DFT results

At the TASK level, an O vacancy with added 2 H near the interface of orthorhombic Hf0.5Zr0.5O2(100) on amorphous SiO2 (within orthorhombic-phase Hf0.5Zr0.5O2 at a distance of 0.7 Å from interface 1) (remark: one site in one model; the passivant doesn't stay bonded at the defect; its depth differs with its charge; the same calculation in HSE06 missed its lab check) shows an ε(+4/+2) − E_VBM (orthorhombic Hf0.5Zr0.5O2) of 1.93 eV.